## sigma-9 (114)[1-10] symmetric tilt grain boundary in bcc Mo containing Y, solute at the most compressed Mo site of the GB, 1 atom per 0.84 nm²
DFT-r2SCAN results
remark: this method missed its lab check
impurity segregation energy with respect to the substitutional position in bulk Mo (negative = attractive): 0.69 eV